DFT results

With r²SCAN, we obtain for HfRu2Si2 in I4/mmm a volume per atom of 15 Å3/atom.
With r²SCAN, we obtain for the (102) surface of NiZnAs in Pnma (no spin) a surface energy per unit area of 0.8 J/m².